Formula; Symmetry; Case; Method; Remark; Result
[Ge(H3SiO4)2(OH)2] in aqueous solution; -; "tetrahedral, singlet, ligand bound by 2 O, protonated at O ×6; ligand, in any protonation state: silicate"; B3LYP-D4/C-PCM with no outer waters; -; harmonic frequency of the highest-energy normal mode 3811 cm⁻¹
bare Ru(0001); -; "reaction RuO4 → RuO3* + O* at a full inhibitor layer of hexanethiol (bound by HexSH → C6H13S* + ½ H2; 5.7 per nm²), less one molecule per cell,, 1.57 nm² cell, gas at 10 Pa"; transition-state theory on optB88-vdW//r2SCAN+rVV10; "not checked against measurements; an unconfirmed saddle; its electronic state is in doubt; the product can fall back, so it assumes a further step that takes 1 s; with estimated vibrations"; "lg(r_net / s⁻¹) per site, competing pathways excluded, T = 150 °C 2.8; lg(r_net / s⁻¹) per site, competing pathways excluded, T = 250 °C 2.3; lg(r_net / s⁻¹) per site, competing pathways excluded, T = 350 °C 2.1"
gas-phase reaction Ti(NMe2)4(NH2Me) → Ti(NMe2)4 + MeNH2; -; -; PBE0-D3(BJ); -; "length of the Ti-N bond to the dissociating ligand before dissociation 2.420 angstrom; total Mayer-Wiberg bond order to the leaving ligand 0.21; relaxed force constant of the breaking bond 39 N/m; net Bader charge on the leaving group in the reactant 0.04 e; electronic bond dissociation energy without fragment relaxation 72 kJ/mol"
zinc-blende GeSi; F-43m; Rh on Si's site; HSE06 hybrid DFT; unreliable, as a larger cell changes the relaxation energy greatly; mean energy of the phonons coupled to electron capture by a center of charge +1 30 meV
single Ir atom on freestanding monolayer 1H-MoTe2 with a V_Mo defect; -; adsorbed state, 62-atom supercell of the sheet; r2SCAN+rVV10; -; "energy of the highest occupied state referenced to the atom-side vacuum level -4.74 eV; lowest unoccupied eigenvalue aligned to the electrostatic vacuum potential on the atom's side -4.35 eV"
Cu (copper); -; Sc substitutional; DFT (PBEsol); this method missed its lab check; "V_rel 8.8 Å3; rate of change of formation energy with (111) in-plane biaxial tensile strain -117 meV/%; strain derivative of the defect formation energy under uniaxial tension along [100] -16 meV/%"
α-quartz SiO2; P3221; interstitial Au, charge +2, spin 1/2, about C2 symmetry, nucleus: Si with 4 O at 1.57 to 1.70 Å, 2.88 Å from the atom with the most spin, mean of 2 alike; HSE06 hybrid DFT; the isotropic part lacks core polarization; "²⁹Si isotropic hyperfine coupling constant 5.35 MHz; ²⁹Si anisotropic HFCC A_aniso (A∥ = A_iso + 2A_aniso) 0.35 MHz"
In-Ga-Zn oxide (amorphous, 2:1:1 metal atomic ratio); -; "In atom (bonded to 5 O and 1 H; to 6 O without the defect; 1.89 Å from the defect) at an O vacancy holding two H (charge 0; as two H on metals; the missing O was bonded to 1 In, 1 Ga and 1 Zn; nearest metals Zn at 1.5 Å, Ga at 2.0 Å, In at 2.2 Å, Ga at 2.8 Å and Zn at 3.7 Å)"; r2SCAN meta-GGA; "not checked against measurements; a learned potential made the glass; with the core hole its sign may differ"; "initial-state In 1s core-level binding energy shift relative to the In average in the defect-free film -0.30 eV; initial-state In 1s core-level shift (CLS) from the same atom's binding energy in the pristine structure 0.38 eV"
Al0.75Sc0.25N (wurtzite), B content 8.33% of cation sites; -; (0001) film, in-plane biaxial strain +2%, a single quasi-random Al32Sc12B4N48 configuration; DFT-LDA; not checked against measurements; "static dielectric constant perpendicular to c at fixed strain 10.37; ε_33^S (static) 14.40"
Ge(100)-(2×1), with one OH and one H on each dimer, and every OH on the same side of the row; -; band of the Ge-H stretch of GeH bonded to three Ge (one mode per cell) at the reacting site before the step O-H* + MoO2Cl2 → O-MoO2Cl* + HCl, 1.3 nm² cell; DFT (PBEsol); -; harmonic normal-mode frequency 2008 cm⁻¹
Au adatom on a free-standing 1H-TaS2 monolayer containing a single top-layer S vacancy; -; adsorption site on approach from below; rev-vdW-DF2; -; "atoms-in-molecules (AIM) charge on Au -0.39 e; Hirshfeld spin population of Au, N↑ − N↓ 0.00 μ_B; total magnetic moment 0 μ_B; minimum Au–Ta distance 2.76 angstrom"
Ta (tantalum); Im-3m; (100) biaxial tension, equal in-plane strains, zero out-of-plane normal stress; DFT (PBEsol); -; "average in-plane true stress at 0.8% biaxial strain 1.94 GPa; average in-plane true stress at 2% biaxial strain 4.59 GPa; average in-plane true stress at 3% biaxial strain 6.31 GPa; average in-plane true stress at 3.5% biaxial strain 6.84 GPa; average in-plane true stress at 4% biaxial strain 6.92 GPa; average in-plane true stress at 6% biaxial strain 8.92 GPa"
hydroxylated monoclinic ZrO2(-111), with 4.5 bridging OH per nm²; -; MoOF4 adsorbed, 1.33 nm² cell, gas at 10 Pa; transition-state theory on optB88-vdW//r2SCAN+rVV10; "not checked against measurements; includes a rearrangement of the surface"; base-10 logarithm of the equilibrium fractional coverage of the intact adsorbate at 250 °C, without reactions 0.0
ZrO2 in the polar orthorhombic Pca2_1 structure with Ce replacing 6.25% of the cations, the dopants filling adjacent (001) cation planes of the polar phase in turn; -; σ = 0, Zr30Ce2O64 simulation cell, monodomain, direction 1 = longest axis, direction 3 = +P defined from the fluorite structure; r2SCAN meta-GGA; not checked against measurements; "C44 83 GPa; C55 78 GPa; C66 114 GPa"
layered hexagonal (held flat) Al0.75Sc0.25N with La on 8.33% of the cation sites; -; clamped to the wurtzite phase's (0001) plane at +3% biaxial strain, one quasi-random Al32Sc12La4N48 cell; DFT (PBEsol); not checked against measurements; total energy difference with respect to the wurtzite-phase film 135.9 meV per formula unit
CaAuIn2 intermetallic; Cmcm; geometry optimized at the r²SCAN level, axis convention a < c < b; r2SCAN + Boltzmann transport with a constant mean free path; this method missed its lab check; "ordinary Hall effect (OHE) coefficient in a weak a-axis magnetic field at 295 K (negative for electrons) -2.25 ×10⁻¹⁰ m³/C; ordinary R_H (B ∥ b, B → 0, 295 K) 3.01 ×10⁻¹⁰ m³/C; ordinary Hall resistivity per unit field ρ_H/B at 295 K for weak B along c (negative for electron-like conduction) 2.50 ×10⁻¹⁰ m³/C; direction-averaged initial slope dρ_H/dB of the ordinary Hall resistivity at 295 K (negative if electron-like) 1.08 ×10⁻¹⁰ m³/C"